Crystal, Symmetry, Functional, Remark, Highest-frequency Γ mode without LO–TO splitting [cm-1]
MoV6, R-3, DFT (PBEsol), without LO-TO splitting, 260
Mo3Ta4, R3m, SevenNet-0 (machine-learned potential), without LO-TO splitting, 161
Pb3S2Se, P2_1/m, DFT (PBEsol), without LO-TO splitting, 222
InPd8, I4/mmm, PET-OMAD-S (machine-learned potential), without LO-TO splitting, 197